Crystal, Symmetry, System, Theory, Remark, Calculated band gap [eV]
InGaTe₃(1 0 0) slab, "C2, monoclinic", 19.1 Å thick film, DFT-HSE06, doubtful: the cell's symmetry or starting geometry may have kept it from a lower structure, 1.1
InGa₃PAs₃(112̄0) slab, "R3m, rhombohedral", 10.1 Å thick film, HSEsol+SOC, -, 1.4